Computed values

## dissociation of adsorbed CH₃O into adsorbed HCHO and H on Rh(100)
optB88-vdW//rev-vdW-DF2 results
remark: not checked against measurements
reaction energy with each species adsorbed separately: -0.22 eV

## Ge(111):H with one H per top Ge, etch step (*Ge)GeI3 → *GeI + GeI2(g) (GeI2 leaving; once the site has reacted with 2 HI), periodic surface cell, 1.25 nm² in area
HSE06-D3(BJ)//r²SCAN+rVV10 with a ωB97M-V cluster correction results
remark: r2SCAN+rVV10 missed its lab check on desorption
reaction energy to the separated products: 0.84 eV
desorption energy of the volatile product: 0.70 eV

## cleavage of hydrogen from surface-bound CH₂CCHCCH, with CH₂CCHCC and H both staying adsorbed, on NiAl(100) terminated by aluminum
r²SCAN+rVV10//rev-vdW-DF2 results
remark: not checked against measurements
reaction energy with each species adsorbed separately: 0.37 eV

## reaction Al(Me-amd)Cl2* → AlCl2* + Me-amd* on Al/Cu-terminated θ-CuAl2(101), Me-amd: N,N'-dimethylacetamidinate
optB88-vdW//rev-vdW-DF2 results
remark: this method puts whole depositions too far uphill
reaction energy with each species adsorbed separately: 0.47 eV